Calculated properties

| Compound | Space group | System | Functional | Remark | Result |
|---|---|---|---|---|---|
| wurtzite-structure ZnS with 50% of its cation sites occupied by Cd | - | unstressed single-domain crystal, disorder represented by a single Zn$_{24}$Cd$_{24}$S$_{48}$ quasirandom cell | GGA-PBEsol | not checked against measurements; uncertain, as one strain is very soft | piezoelectric coefficient d$_{33}$ 4.9 pm/V; piezoelectric coefficient d$_{31}$ -2.7 pm/V; piezoelectric coefficient d$_{15}$ -7.1 pm/V |
| alpha-quartz SiO$_2$ | - | Mg$_{\mathrm{Si}}$-Mg$_{\mathrm{Si}}$, charge -1, spin 1/2, about C1 symmetry, nucleus: Si with 4 O at 1.60 to 1.61 Å, 6.6 Å from the atom with the most spin | DD-PBE0 on HSE06 geometries | - | Voronoi spin population of the atom 0.000 electrons |
| reaction of Si(OH)$_2$F-OH with HF and HCl in water that cleaves its Si-O bond | - | microsolvated by 3 additional H2O, c(preassociated etchant) = 1 mol/L, associative path | ωB97M-V/SMD//B3LYP-D4 | this method missed its lab check | gas-phase electronic term ΔE‡_gas of the Gibbs energy of activation at 25 °C -54.2 kJ/mol; implicit solvation term in ΔG‡ (25 °C) 26.3 kJ/mol; zero-point correction to the Gibbs free energy barrier at 25 °C 16.8 kJ/mol; thermal enthalpy contribution to ΔG‡ at 25 °C -2.6 kJ/mol; −TΔS‡ at 25 °C 57.5 kJ/mol |
| NH$_2$/NH-terminated amorphous Si$_3$N$_4$ (4.3 NH$_2$/nm², 4.3 NH/nm²) | - | band of the Si-N stretch of NH2 bonded to Si (mixed with the motion of the slab's own bonds; 6 modes per cell), cell area 1.2 nm² | rev-vdW-DF2 | such values missed their lab check in r2SCAN+rVV10; one small patch, and a learned potential made the glass | harmonic freq. (intensity-weighted avg.) 782 cm-1 |
| indium zinc oxide (amorphous, 1 In per 2 Zn) | - | Zn atom (bonded to 4 O; 2.61 Å from the defect) at interstitial H (charge +1; as a hydroxyl; nearest metals Zn at 2.4 Å, Zn at 2.5 Å, Zn at 2.6 Å, In at 2.7 Å and Zn at 3.0 Å) | LAK on r2SCAN geometries | such values missed their lab check; a learned potential made the glass | ⁶⁷Zn C_Q 23.8 MHz |
| gaseous IF3 | - | name: iodine trifluoride | binary-encounter-Bethe (BEB) theory on Hartree-Fock orbitals with an ωB97M-V threshold | this method missed its lab check | maximum total EI cross section 6.58 Å² |
| an adatom of Al on free-standing monolayer SnS (puckered) | - | - | HSE06 | such sites, shapes and spins missed their lab check | spin magnetic moment per supercell, charge state -1 0.0 Bohr magnetons; nearest-neighbor Al–S distance in charge state -1 2.32 Å; z(Al) − z(outer atomic plane), charge state q = -1 0.22 Å; Bader charge of the Al atom in charge state -1 1.27 e; spin magnetic moment per supercell, charge state -2 1 Bohr magnetons; nearest-neighbor Al–S distance in charge state -2 2.35 Å |
| oxygen vacancy with 2 nearby Hf replaced by 2 Y, near the interface of monoclinic HfO$_2$(001) with amorphous SiO$_2$ | - | z = 0.2 Å into m-HfO$_2$, with z = 0 at interface 1 | HSE06 | one site in one model; the defect moves or rebonds away from this site | spin-only total magnetic moment of the supercell, charge state +1 1 Bohr magnetons; Hirshfeld spin on the main spin-bearing atom, O, q = +1 0.74 Bohr magnetons |
| 4H-SiC | P63mc | Y on Si's site, on the quasi-cubic site of Si, net spin 1 μB at charge 0 and 0 μB at charge -1 | HISS | such barriers missed their lab check, and real ones can be far lower | Marcus barrier for conduction-band electron capture by the 0 charge state 2.07 eV; Marcus activation energy for hole capture by the defect in charge state -1 0.13 eV |
| the reaction SiH4* → SiH3* + H* on Ir(211) precovered with 14.6 F per nm² | - | 1.09 nm² cell | RPBE//rev-vdW-DF2 | the layer has a lower arrangement that the search missed; counts from the reactant's rearranged layer; the top may be too high, as its layer is in a higher form than the reactant's; the barrier may be too low, as DFT didn't follow the whole path; any barrier to entering the layer is left out | transition-state level on the energy profile, with the gas-phase reactant as zero 1.78 eV |
| indium gallium oxide (amorphous, 1 In per 2 Ga) | - | Ga atom (neighbours O at 1.84, 1.88 and 1.90 Å; H at 1.51 Å; nearest metal In at 2.85 Å; 1.51 Å from the defect) at an O vacancy holding one H (charge -1; as H on metal; the missing O was bonded to 1 In and 2 Ga; nearest metals Ga at 1.7 Å, Ga at 1.9 Å, In at 2.2 Å, In at 3.2 Å and Ga at 3.5 Å) | LAK on r2SCAN geometries | such values missed their lab check; a learned potential made the glass; the structure isn't a minimum in HSE06; metals trap two of the electrons, and in HSE06 such forms are almost never as stable as charge +1 | ⁷¹Ga quadrupole coupling constant (C_Q) -34.3 MHz; quadrupolar asymmetry parameter η$_Q$ 0.24 |
| the reaction Ni(tmeda)* → Ni* + tmeda* on Si-terminated NiSi2(111) precovered with 15.6 Ni per nm² | - | 1.15 nm² cell, tmeda: tetramethylethylenediamine | optB88-vdW//rev-vdW-DF2 | this method puts whole depositions too far uphill | energy change of the surface reaction, each species adsorbed on its own -0.03 eV |
| an intermediate of the gas-phase ligand exchange HfF4 + Al(N(CH3)2)3 → Hf(N(CH3)2)F3 + Al(N(CH3)2)2F | - | singlet, with both the old and the new bonds | ωB97X-D3(BJ) | - | Al–F separation for the bond created by the reaction 1.80 Å; Mayer bond index of the Al-F bond that the reaction creates 0.69 |
| ferroelectric orthorhombic HfO$_2$ | - | Ta$_{\mathrm{Hf}}$-H$_{\mathrm{i}}$, global-minimum configuration found for each charge state | DD-r2SCAN | not checked against measurements | trap level E$_t$ − E$_v$ (0/-1) 5.22 eV; shift per unit pressure of the (0/-1) defect level measured from the valence band edge, E$_T$ − E$_V$ 21 meV/GPa; pressure coefficient of the depth of the (0/-1) charge transition level below the conduction band edge -10 meV/GPa |
| amorphous In-Ga-Zn-O (In:Ga:Zn = 2:3:1) | - | O atom (bonded to 2 In and 1 Zn at 1.89 to 2.20 Å), pristine structure from quench run 3 | r²SCAN | such values missed their lab check; a learned potential made the glass | ¹⁷O quadrupolar coupling constant C_Q 6.87 MHz; quadrupolar asymmetry parameter η$_Q$ 0.67 |
| thermal ALD of Mo5Si3 on Si-terminated Mo5Si3(110) from Mo((CH3)3CN)2(N(CH3)2)2, then Si2Cl6, then H2 | - | doses: 10 Pa for 2 s then 100 Pa for 10 s then 100 Pa for 10 s, with 5 s purges | a mean-field microkinetic model on RPBE//rev-vdW-DF2 (worse than guessing on published processes) | this model missed its lab check; growth from the precursor alone may be false; the model has no sink for the precursor's carbon, so any that stays limits growth; saturation is unsure, as dense layers rebuild the surface; no growth of Mo5Si3; that may be false, as this functional puts deposition too far uphill | net growth per cycle (GPC) of Mo at 400 °C 0.00 atoms/nm²; net growth per cycle (GPC) of Si at 400 °C 0.00 atoms/nm² |
| H interstitial close to the Ge(001)/SiO$_2$ interface | - | d = 0.4 Å from interface 2 into a-SiO$_2$, bonding: 1 O (q = +1), 1 O (q = -1) | TASK | one site in one model; a metastable level in HSE06; the H stays a proton, with its electrons on the stack's own atoms; the same calculation in HSE06 missed its lab check | +1/0 CTL with respect to the VBM of Ge 0.73 eV |
| gaseous hydrazine (N2H4) | - | N atom (bonded to 2 H and N; one of 2 alike), free molecule | all-electron r2SCAN ΔSCF on r2SCAN+rVV10 geometries | - | E$_B$(N 1s) − E$_B$(N 1s of N bonded to 3 H in gas-phase NH$_3$) 0.43 eV |
| amorphous Ni54Al36O10 | - | melt-quenched | GGA-PBEsol | its elements have begun to separate, so it may depend on the cell's size; a learned potential made the glass | DOS(E$_F$) 0.57 states/(eV atom) |
| TiAl | P4/mmm | L10 structure, in tension along [110], other stresses relaxed | GGA-PBEsol | not checked against measurements; in r2SCAN an instability sets in before the peak | engineering strain at the peak of the tensile stress–strain curve 13.8 % |
| wet-etch scission of the Si-O bond in the silicon oxynitride cluster Si(NH$_2$)(OH)$_2$-OSiH$_3$ by HF plus HCl | - | microsolvated by 3 additional H2O, c(preassociated etchant) = 1 mol/L, associative path | ωB97M-V/SMD//B3LYP-D4 | this method missed its lab check; probably overstates the barrier, as another protonated group would leave first | ΔG‡ at 25 °C (maximum rise in G from the reactants or any prior minimum) 35.9 kJ/mol; log10 of the pseudo-first-order Eyring rate constant per bond in s⁻¹ at 25 °C and 1 mol/L preassociated etchant 6.5 |
| LiF(100) | - | ligand transfer F* + TiBr4 → Br* + TiFBr3, which hands Br to a top Li atom (originally bonded to 5 F), 1.18 nm² cell | r2SCAN+rVV10 | - | equilibrium length of the newly formed Br-Li bond in the optimized product structure 2.55 Å |
| Si(001)/Si$_4$O$_5$N$_2$ system | - | Si dangling bond (backed by three Si, a centre of the Pb family) with added Br near the interface, 0.9 angstroms inside the silicon from interface 1 | HSE06 | one site in one model | spin-only total magnetic moment of the supercell, charge state 0 0.00 Bohr magnetons; distance from the Br atom to its nearest bonded neighbor, Si, in the 0 charge state 2.260 Å; intrinsic atomic orbital (IAO) partial charge of Br in charge state 0 -0.13 e |
| Sc$_2$O$_3$ glass | - | one N2 molecule | transition-state theory on r2SCAN on r2SCAN+rVV10 geometries | not checked against measurements; a learned potential made the glass; for the intact gas, which may also react with the glass; uncertain by an order of magnitude or more; a real film may be far more permeable; in some cells a lower path may be missing, or the gas is partly an ion, which semilocal DFT favours, or one of the path's saddles is unconfirmed, so the barrier may be too low | log10 permeability in mol/(m s Pa) at 25 °C (dilute-gas limit, median of 5 cells) -92.3; log10 permeability in mol/(m s Pa) at 200 °C (dilute-gas limit, median of 5 cells) -63.9; log10 permeability in mol/(m s Pa) at 400 °C (dilute-gas limit, median of 5 cells) -49.5 |